Simulation summary

When an unsupported (001) nanosheet comprising 6 cationic layers of orthorhombic Pca21-HfO2 (polar axis c, 1×2 cell, with 2 × (OH⁻ added on the positive face and H⁺ added on the negative face), doped with 2 In for Hf and 1 O vacancy per 52 Å² cell, dopants in the outermost cation layer at the polarization's negative face) is calculated with r2SCAN+rVV10 (remark: this method missed its lab check), the segregation energy from the film's middle (negative if favorable) is -0.441 eV per In.